First-principles data

r2SCAN+SOC gives a tetragonal Al1 Ca1 Pt2 Sc1(100) slab in I-4m2, tetragonal (8.3 Å slab) a work function φ of 3.4 eV.

hybrid DFT (HSE06) gives Sc4TiN4 in I4/m (remark: doubtful: it includes the strain energy of another functional's geometry) a ΔHf of -1.8 eV atom⁻¹.